Simulation summary

compound; system; functional; remark; ⁹¹Zr quadrupole coupling constant C_Q [MHz]
m-zirconium oxide; nickel-on-zirconium substitution (Ni_{Zr}), charge +1, spin 1/2, about C1 symmetry, nucleus: Zr with 7 O at 2.03 to 2.47 Å, 2.47 Å from the atom with the most spin; r2SCAN on HSE06 geometries; "not checked against measurements; a lower, rearranged state exists"; -50.9